r2SCAN+rVV10 run on CaLa2P2 (#127) finished: 5d orbital population per La atom (occupied states) = 2.2, 4f orbital population per La atom (occupied states) = 0.2, occupied La 4f band center relative to the Fermi level = -1.96 eV, 3p orbital population per P atom (occupied states) = 4.0, occupied P 3p band center relative to the Fermi level = -2.66 eV
DFT-r2SCAN run on GdPdIn (P-62m) finished: 5s orbital population per In atom (occupied states) = 1.1, occupied In 5s band center relative to the Fermi level = -5.77 eV, 5p orbital population per In atom (occupied states) = 2.2, occupied In 5p band center relative to the Fermi level = -2.33 eV
DFT-r2SCAN run on Pd9PtIn2 (#123) finished: 4d orbital population per Pd atom (occupied states) = 9.3, occupied Pd 4d band center relative to the Fermi level = -2.53 eV, 5d orbital population per Pt atom (occupied states) = 9.0, occupied Pt 5d band center relative to the Fermi level = -2.69 eV, 5s orbital population per In atom (occupied states) = 1.1, occupied In 5s band center relative to the Fermi level = -6.20 eV
DFT-r2SCAN run on PdAu3Ga3 (#12) finished: 4d orbital population per Pd atom (occupied states) = 9.3, occupied Pd 4d band center relative to the Fermi level = -3.63 eV, 5d orbital population per Au atom (occupied states) = 9.6, occupied Au 5d band center relative to the Fermi level = -5.10 eV, 4s orbital population per Ga atom (occupied states) = 1.3, occupied Ga 4s band center relative to the Fermi level = -6.49 eV